Computed values

| compound | space group | system | theory | remark | net magnetic moment μ [μB/atom] | lab value |
|---|---|---|---|---|---|---|
| Sr3LaRuZnO8 | Amm2 | +1.6% biaxial strain in the (100) plane, other dimensions held | PBEsol | - | 0.21 | - |
| Co3CuNi4 | Cm | +3% biaxial strain in the (001) plane, other dimensions held | PBEsol | - | 0.95 | - |
| CoAu5 | Cmmm | - | WC | not the ground state | 0.29 | - |
| FeIr2Ga | Fm-3m | at 6 GPa | r2SCAN | - | 1.12 | - |
| DyAgCu4 | F-43m | -2% biaxial strain in the (111) plane | PBEsol | - | 0.81 | unstrained DyAgCu4 (AuBe5 type, F-43m): saturation moment per atom = 1.47 μB (polycrystal, 4.2 K, extrapolated to infinite field, Faraday magnetization) |
| MnFe3Ni12 | P4/mmm | - | HSE06 | - | 1.48 | - |
| Fe2As2N3Br3 | P1 | on the lattice of Fe2P2N3Br3 | rVV10 | - | 0.00 | - |
| ScTiMn4 | F-43m | spins up-up-down-down | LDA | - | 0.00 | - |
| HfFeCoIn | F-43m | on the lattice of TiFeCoIn | r2SCAN | doubtful | 0.00 | - |
| Co2Pd2GeSi | P4mm | - | HSE06 | - | 0.62 | - |
| Mn4CuAl5 | P4/mmm | - | r2SCAN | - | 1.08 | - |
| CoPt5Zn4 | P4/mmm | +1% biaxial strain in the (001) plane | PBEsol | - | 0.24 | - |
| Cu2FeSnS4 | Fmm2 | - | LDA | - | 0.00 | - |
| PuGe3 | P4/mmm | - | PBEsol | - | 0.00 | - |
| GdNiSb2 | P4/nmm | - | EV93 | - | 1.76 | - |
| Co2Pd2Ni3 | C2/m | - | r2SCAN | - | 0.96 | - |
| C10H8Br2F2Sb2Ni | P-1 | - | HSE06 | - | 0.08 | - |
| MnFeGe2 | P4/mmm | - | PBEsol+SOC | - | 0.17 | - |
| FeCoNi4 | C2/m | on the lattice of FePdNi4 | PBEsol | - | 1.13 | - |
| Nd2MnO4 | I4/mmm | - | PBEsol+U | - | 1.34 | - |
| TiTaCo4Ni2 | Pmm2 | - | PBEsol | - | 0.28 | - |
| LuVPO | Pmma | -1% biaxial strain in the (100) plane | r2SCAN | - | 0.00 | - |
| MgFeCl6 | R-3 | - | optPBE-vdW | - | 0.50 | - |
| WCrSi4C6 | P3m1 | +2.4% biaxial strain in the (0001) plane, other dimensions held | PBEsol | - | 0.17 | - |